Computed values

Calculations on Pt5NiPdSi2 (space group I-4m2) with AM05 yield a near-Fermi-level density of states (DOS, window half-width ≈ 0.2 eV) of 0.679 states/eV per atom.